Calculated properties

rev-vdW-DF2 predicts that an interstitial C atom beneath the Nb(110) surface (1.6 C nm⁻², minimum-energy site for 2.15 Å ≤ depth ≤ 4.3 Å) (remark: this method missed its lab check on pure metals) has an absorption energy (C taken from gaseous CH4 minus 2 H2, negative if exothermic) of 0.20 eV and an energy relative to C on the surface of -0.13 eV.
RPBE on rescaled rev-vdW-DF2 geometries predicts that subsurface interstitial N under the Si-terminated tetragonal MoSi2(112) surface (1.2 N atoms/nm², most stable site up to 2.15 Å deep) (remark: the same calculation in rev-vdW-DF2 missed its lab check on pure metals) has an absorption energy (N taken from gaseous NH3 minus 3/2 H2, negative if exothermic) of 2.26 eV and an energy relative to N on the surface of 1.98 eV.